hybrid DFT (HSE06) gives a copper dopant on a hafnium site (Cu_Hf) in monoclinic HfO2 (charge -2, spin 1/2, about C1 symmetry, nucleus: Hf with 7 O at 2.01 to 2.27 Å, 3.6 Å from the atom with the most spin) (remark: hardly checked against measurements for such a metal; the isotropic part lacks core polarization) a principal ¹⁷⁷Hf hyperfine value (smallest in size) of 6.79 MHz, a principal ¹⁷⁷Hf hyperfine value (middle in size) of 7.14 MHz and a principal ¹⁷⁷Hf hyperfine value (largest in size) of 8.66 MHz.